Task: estimate the optB88-vdW//r2SCAN+rVV10 result for the reaction F* + Hf(NMe2)4 → NMe2* + HfF(NMe2)3 (Hf(NMe2)4 = tetrakis(dimethylamido)hafnium) on amorphous Si₃N₄ surface with 4.3 F atoms and 4.3 NH groups per nm² (supercell area of 1.16 nm²) (remark: not checked against measurements; its edge-sharing tetrahedra may be unusually reactive; one patch of a glass that a learned potential made; the slab has a lower form).
Answer: reaction energy (from the separated reactants to the separated products) -0.49 eV

Task: estimate the rev-vdW-DF2 on r2SCAN+rVV10 geometries result for the reaction Si-N + H2O → Si-OH + H-N of one molecule with one Si-N bond in Si₂₈B₂₄N₅₄C₈H₁₀ model of amorphous SiBCN with 8 at.% hydrogen (single site selected for low ETS, d(Si–N) = 1.86 Å, attacked Si bonded to 3 N + 1 C, leaving N to 3 Si, ∠Si–N–Si = 107° and 119° from this bond) (remark: the same calculation in r2SCAN+rVV10 missed its lab check on reaction energies; the glass is a bond-switching model; this glass's gap and easiest reactions may be those of defects).
Answer: reaction energy (from the free gas and the empty glass, negative if favourable) -1.55 eV

Q: What does rev-vdW-DF2 give for the reaction Al(CH3)Br* → AlBr* + CH3* on Mo(321) (remark: this method puts whole depositions too far uphill)?
A: The reaction energy (each species adsorbed separately) is -0.90 eV.

Q: What does rev-vdW-DF2//r2SCAN+rVV10 give for the etch step (*Si)SiH(OH)2 + H(g) → *Si• + SiH2(OH)2(g) (H• breaking the last Si-Si back bond) on Si(111) with a full layer of H, one on each top Si atom (cell area 1.15 nm²) (remark: not checked against measurements)?
A: The reaction energy (from the separated reactants to the separated products) is -1.05 eV, the reaction energy (from the separated reactants to the adsorbed products, before desorption) is -1.34 eV and the desorption energy of the gaseous product is 0.29 eV.

Q: What does rev-vdW-DF2 give for bond scission in adsorbed AlH₃(N(CH₃)₃) yielding the adsorbates AlH₃ and N(CH₃)₃ on the Ir(111) facet (remark: this method puts whole depositions too far uphill; a bond is so stretched that an adsorbate may be little more than its pieces)?
A: The reaction energy (each species adsorbed separately) is 0.21 eV.

Q: What does RPBE//rev-vdW-DF2 give for the reaction CH3C(O)2CC(CH2)O* → CH3C(O)O* + CH2C(C)O* on Rh(211) (remark: not checked against measurements)?
A: The reaction energy (each species adsorbed separately) is -2.22 eV.

Q: What does r2SCAN+rVV10 give for the reaction WCl5 → WCl4* + Cl* at a full inhibitor layer of butanethiol (bound by BuSH → C4H9S* + ½ H2; 5.6 per nm²) on bare TiN(100) surface (supercell area of 1.78 nm²) (remark: not checked against measurements; other bonds change too; the inhibitors move aside, over an unknown barrier; the reference layer relaxed to a lower form)?
A: The reaction energy (from the separated reactants to the adsorbed products) is 0.74 eV.

Q: What does rev-vdW-DF2 give for H atom transfer from adsorbed CH₂NH to the Si-terminated (112) surface of tetragonal MoSi₂, leaving CH₂N* (remark: not checked against measurements)?
A: The reaction energy (each species adsorbed separately) is -0.18 eV.

Task: estimate the r2SCAN+rVV10//rev-vdW-DF2 result for dissociation of adsorbed RuO(acac) into adsorbed RuO and adsorbed acetylacetonate on the (10-15) surface of Ru (acac: acetylacetonate) (remark: this method puts whole depositions too far uphill).
Answer: reaction energy (each species adsorbed separately) -0.49 eV

Task: estimate the r2SCAN+rVV10 result for the reaction Ti(NMe2)4 → C8H23N4Ti* + H* (by C-H scission; Ti(NMe2)4 = tetrakis(dimethylamido)titanium) on bare Cu(111) slab (supercell area of 0.88 nm²) (remark: not checked against measurements).
Answer: reaction energy (from the separated reactants to the adsorbed products) -1.12 eV

Task: estimate the ωB97M-V//r2SCAN+rVV10 result for the reaction O-H* + HfCp2Me2 → O-Hf(C5H5)2Me* + CH4 (HfCp2Me2 = bis(cyclopentadienyl)dimethylhafnium) on a-Al₂O₃ (7.2 OH/nm²) (supercell area of 1.11 nm²) (remark: not checked against measurements; one patch of a glass that a learned potential made; the slab has a lower form).
Answer: reaction energy (from the separated reactants to the adsorbed products) -2.79 eV, reaction energy (from the separated reactants to the separated products) -2.55 eV and desorption energy of the gaseous product 0.24 eV

Q: What does r2SCAN+rVV10//rev-vdW-DF2 give for the reaction TaF* → Ta* + F* on N-terminated ε-TaN(10-11) (remark: this method puts whole depositions too far uphill)?
A: The reaction energy (each species adsorbed separately) is 0.71 eV.

Q: What does HSE06-D3(BJ)//r2SCAN+rVV10 give for the reaction Ru(tmm)(CO)3 → Ru(tmm)(CO)2* + CO (Ru(tmm)(CO)3 = tricarbonyl(trimethylenemethane)ruthenium) on 2×1 reconstruction of the Si₀.₅Ge₀.₅ (100) surface terminated with one hydrogen per dimerized atom (supercell area of 1.22 nm²) (remark: not checked against measurements; one random arrangement of the alloy)?
A: The reaction energy (from the separated reactants to the adsorbed products) is 0.13 eV, the reaction energy (from the separated reactants to the separated products) is 0.32 eV and the desorption energy of the gaseous product is 0.19 eV.

Q: What does r2SCAN+rVV10 give for the reaction MoOCl4 → MoOCl3* + Cl* at a full inhibitor layer of butylphosphonic acid (bound by BuPO3H2 → PC4H10O3* + ½ H2; 5.4 per nm²), less one molecule per cell, on bare W(110) slab (supercell area of 1.48 nm²) (remark: not checked against measurements; a product has no bond to the surface, and might desorb; the inhibitors move aside, over an unknown barrier; the reference layer relaxed to a lower form)?
A: The reaction energy (from the separated reactants to the adsorbed products) is -3.24 eV.

Q: What does optB88-vdW//r2SCAN+rVV10 give for the reaction [C6H6N]* + HfI4 → I* + [C6H6N]HfI3 at a full inhibitor layer of aniline (bound by aniline + OH* → C6H6N* + H2O; 4.2 per nm²) on a-HfO₂ (6.7 OH/nm²) (supercell area of 1.19 nm²) (remark: not checked against measurements; one patch of a glass that a learned potential made)?
A: The reaction energy (from the separated reactants to the adsorbed products) is -0.51 eV and the reaction energy (from the separated reactants to the separated products) is 0.50 eV.

Q: What does r2SCAN+rVV10//rev-vdW-DF2 give for the reaction (Cp)* → cyclo[CCHCHCHCH]* + H* on Si-terminated PtSi(011) (axes b < a < c) (remark: not checked against measurements)?
A: The reaction energy (each species adsorbed separately) is -0.19 eV.